- reaction Mo(CH2CHCH2)Cp(CO)2* → Mo(CH2CHCH2)Cp(CO)* + CO* on Mo(321) precovered with 1.8 (Cp) per nm², slab cell with a surface area of 1.67 nm²: harmonic transition-state theory on r2SCAN+rVV10//rev-vdW-DF2 (remark: the same calculation in rev-vdW-DF2 missed its lab check on clean surfaces' barriers; may be too fast, as any rise to the separated fragments isn't counted) log10 of the reactive sticking probability at 300 °C, assuming no blocking by the layer 0.0
- step 1,3-cyclohexadiene* → cyclo[CH2CHCHCHCHCH]* + H* on Ru(0001) bearing a precoverage of 4.9 C2H5 per nm², 1.02 nm² cell, chd: 1,3-cyclohexadiene: harmonic transition-state theory on rev-vdW-DF2 (remark: this method missed its lab check on clean surfaces' barriers; the layer has a lower arrangement that the search missed; the layer rearranges into a higher form than its reference, and a lower one may exist; the search may have missed a lower arrangement of the layer; any barrier to entering the layer is left out; may be too fast, as any rise to the separated fragments isn't counted) log10 of the reactive sticking probability at 300 °C, assuming no blocking by the layer -0.4
- TaCl5(ads) → TaCl4(ads) + Cl(ads) on TaSi2(10-12) (Si termination, Si precoverage 11.8 nm⁻²), slab cell with a surface area of 1.53 nm²: harmonic transition-state theory on optB88-vdW//rev-vdW-DF2 (remark: the same calculation in rev-vdW-DF2 missed its lab check on clean surfaces' barriers; may be too fast, as any rise to the separated fragments isn't counted) log10 of the reactive uptake coefficient per gas-surface collision at T = 300 °C 0.0
- MoOCl4* → MoOCl3* + Cl* on Si-terminated Mo3Si(110) with 7.4 Cl nm⁻² preadsorbed, slab cell with a surface area of 1.35 nm²: harmonic transition-state theory on RPBE//rev-vdW-DF2 (remark: the layer rearranges into a higher form than its reference, and a lower one may exist; any barrier to entering the layer is left out; only an estimate, as no saddle converged; may be too fast, as any rise to the separated fragments isn't counted) log10 of the reactive sticking probability at 300 °C, assuming no blocking by the layer -35.4
- decomposition of WOF4* to WF4* + O* over silicon-terminated tetragonal WSi2(112) with preadsorbed tungsten (18.5 atoms/nm²), slab cell with a surface area of 1.24 nm²: harmonic transition-state theory on RPBE//rev-vdW-DF2 (remark: the barrier may be too high, as the path starts above the reactants' lowest state; the surface itself rearranges; the layer is metastable; may be too fast, as any rise to the separated fragments isn't counted; further bonds break past the saddle) log10 of the reactive uptake coefficient per gas-surface collision at T = 300 °C 0.0
- reaction Rh(MeCp)(chd)* → Rh(MeCp)* + chd* on Rh(111) precovered with 5.7 NH per nm², 1.57 nm² cell, chd: 1,3-cyclohexadiene: harmonic transition-state theory on RPBE//rev-vdW-DF2 (remark: DFT didn't follow the whole path; may be too fast, as any rise to the separated fragments isn't counted) log10 of the reactive sticking probability at 300 °C, assuming no blocking by the layer -20.6
- bond scission in Ir(CH2CHCH2)(CO)3* to give Ir(CO)3* and CH2CHCH2* on Ir(111) with a pre-existing CO adlayer of density 5.6 nm⁻², slab cell with a surface area of 1.61 nm²: harmonic transition-state theory on RPBE//rev-vdW-DF2 (remark: the barrier may be far too high, as the path may not begin at the reactant's lowest pose; may be too fast, as any rise to the separated fragments isn't counted) log10 of the reactive sticking probability at 300 °C, assuming no blocking by the layer -16.1
- reaction CO* → C* + O* on Al/Co-terminated CoAl(110) precovered with 6.6 AlCl per nm², slab cell with a surface area of 0.91 nm²: harmonic transition-state theory on rev-vdW-DF2 (remark: this method missed its lab check on clean surfaces' barriers; any barrier to entering the layer is left out) log10 of the reactive sticking probability at 300 °C, assuming no blocking by the layer -3.6
- the reaction Cu(hfac)(cod)* → Cu(cyclo[CH2CH2CHCHCH2CHCHCH])(hfac)* + H* on Al-terminated θ-CuAl2(001) precovered with 13.7 H per nm², 1.83 nm² cell, cod: 1,5-cyclooctadiene, hfac: hexafluoroacetylacetonate: harmonic transition-state theory on optB88-vdW//rev-vdW-DF2 (remark: the same calculation in rev-vdW-DF2 missed its lab check on clean surfaces' barriers; the surface itself rearranges; the layer rearranges into a higher form than its reference, and a lower one may exist; may include a further rebuilding of the surface; any barrier to entering the layer is left out; may be too fast, as any rise to the separated fragments isn't counted) log10 of the reactive sticking probability at 300 °C, assuming no blocking by the layer 0.0
- reaction Si3H8* → SiH3SiH2SiH2* + H* on Si-terminated MnP-type RhSi(011) (axes b < a < c) precovered with 4.4 PF3 per nm², slab cell with a surface area of 1.58 nm²: harmonic transition-state theory on r2SCAN+rVV10//rev-vdW-DF2 (remark: the same calculation in rev-vdW-DF2 missed its lab check on clean surfaces' barriers; the saddle has no imaginary mode on a rigid slab; any barrier to entering the layer is left out) log10 of the reactive sticking probability at 300 °C, assuming no blocking by the layer -1.9
- the reaction SiH3N(CH3)2* → SiH2N(CH3)2* + H* on Si-terminated tetragonal MoSi2(112) precovered with 6.5 Br per nm², 1.24 nm² cell: harmonic transition-state theory on r2SCAN+rVV10//rev-vdW-DF2 (remark: the same calculation in rev-vdW-DF2 missed its lab check on clean surfaces' barriers; the layer has a lower arrangement that the search missed; the surface itself rearranges; may be too fast, as any rise to the separated fragments isn't counted) log10 of the reactive sticking probability at 300 °C, assuming no blocking by the layer -9.7
- the reaction SiH2I2* → SiHI2* + H* on Si-terminated IrSi(011) (axes b < a < c) precovered with 5.1 F per nm², 1.57 nm² cell: harmonic transition-state theory on rev-vdW-DF2 (remark: this method missed its lab check on clean surfaces' barriers; any barrier to entering the layer is left out; the saddle is mainly another motion than the bond's breaking) log10 of the reactive sticking probability at 300 °C, assuming no blocking by the layer 0.0
- reaction NiCp2* → Ni(Cp)* + (Cp)* on Ni/Si-terminated NiSi(111) precovered with 1.3 (Cp) per nm², slab cell with a surface area of 1.54 nm²: harmonic transition-state theory on optB88-vdW//rev-vdW-DF2 (remark: the same calculation in rev-vdW-DF2 missed its lab check on clean surfaces' barriers; any barrier to entering the layer is left out; the saddle is mainly another motion than the bond's breaking; may be too fast, as any rise to the separated fragments isn't counted) log10 of the reactive sticking probability at 300 °C, assuming no blocking by the layer 0.0
- reaction Ti(N(CH3)2)3(Cp)* → Ti(CH3NCH2)(N(CH3)2)2(Cp)* + H* on Si/Ti-terminated C54-TiSi2(131) (axes a < b < c): harmonic transition-state theory on r2SCAN+rVV10//rev-vdW-DF2 (remark: the same calculation in rev-vdW-DF2 missed its lab check on barriers; the barrier may be too low, as DFT didn't follow the whole path) log10 of the reactive uptake coefficient per gas-surface collision at T = 300 °C 0.0
- the reaction Al(CH3)2Cl* → Al(CH3)Cl* + CH3* on Al-terminated γ-TiAl(110) precovered with 17.5 F per nm², 1.37 nm² cell: harmonic transition-state theory on rev-vdW-DF2 (remark: this method missed its lab check on clean surfaces' barriers; the layer has a lower arrangement that the search missed; the barrier may be too high, as the path starts above the reactants' lowest state; the surface itself rearranges; the search may have missed a lower arrangement of the layer; may include a further rebuilding of the surface; any barrier to entering the layer is left out; DFT didn't follow the whole path; may be too fast, as any rise to the separated fragments isn't counted) log10 of the reactive sticking probability at 300 °C, assuming no blocking by the layer -4.2
- N(CH3)2 ligand dissociation Al(N(CH3)2)3* → Al(N(CH3)2)2* + N(CH3)2* on the Al/Ni-terminated (110) surface of NiAl at a CH2CHCH2 precoverage of 3.0 nm⁻², slab cell with a surface area of 1.64 nm²: harmonic transition-state theory on RPBE//rev-vdW-DF2 (remark: the layer rearranges into a higher form than its reference, and a lower one may exist; may be too fast, as any rise to the separated fragments isn't counted) log10 of the reactive sticking probability at 300 °C, assuming no blocking by the layer -16.4
- TaI5* → TaI4* + I* on Al3Ta(110), Al-terminated, 5.0 C2H5 nm⁻² precoverage, slab cell with a surface area of 1.4 nm²: harmonic transition-state theory on rev-vdW-DF2 (remark: this method missed its lab check on clean surfaces' barriers; the layer rearranges into a higher form than its reference, and a lower one may exist; any barrier to entering the layer is left out; may be too fast, as any rise to the separated fragments isn't counted) log10 of the reactive sticking probability at 300 °C, assuming no blocking by the layer -3.2
- reaction SiH3N(CH3)2* → N(CH3)2* + SiH3* on Si-terminated PtSi(011) (axes b < a < c) precovered with 3.8 PF3 per nm², slab cell with a surface area of 1.58 nm²: harmonic transition-state theory on RPBE//rev-vdW-DF2 (remark: the barrier may be far too high, as the path may not begin at the reactant's lowest pose; counts from the reactant's rearranged layer; the top may be too high, as its layer is in a higher form than the reactant's; any barrier to entering the layer is left out; may be too fast, as any rise to the separated fragments isn't counted) log10 of the reactive sticking probability at 300 °C, assuming no blocking by the layer -18.0
- reaction Al(N(CH3)2)2(CH3)* → Al(N(CH3)2)(CH3)* + N(CH3)2* on Al-terminated Al3Ti(110) precovered with 8.6 C per nm², slab cell with a surface area of 1.4 nm²: harmonic transition-state theory on r2SCAN+rVV10//rev-vdW-DF2 (remark: the same calculation in rev-vdW-DF2 missed its lab check on clean surfaces' barriers; the layer has a lower arrangement that the search missed; the surface itself rearranges; counts from the reactant's rearranged layer; may include a further rebuilding of the surface; any barrier to entering the layer is left out) log10 of the reactive sticking probability at 300 °C, assuming no blocking by the layer 0.0
- cleavage of Si2H6* to 2 SiH3* on Si-terminated NbSi2(10-12) at 7.8 CH3O nm⁻² precoverage, slab cell with a surface area of 1.53 nm²: harmonic transition-state theory on optB88-vdW//rev-vdW-DF2 (remark: the same calculation in rev-vdW-DF2 missed its lab check on clean surfaces' barriers; the surface itself rearranges; the barrier may be too low, as DFT didn't follow the whole path) log10 of the reactive sticking probability at 300 °C, assuming no blocking by the layer -25.8